| Compound | System | Functional | Total spin-up minus spin-down population of the Hf atoms [electrons] | Total spin-up minus spin-down population of the Hg atoms [electrons] | Total spin-up minus spin-down population of the O atoms [electrons] |
|---|---|---|---|---|---|
| monoclinic HfO2 | mercury incorporated on the hafnium sublattice, spin-1/2 center with charge -1 and roughly C1 symmetry | HSE | -0.01 | 0.19 | 0.82 |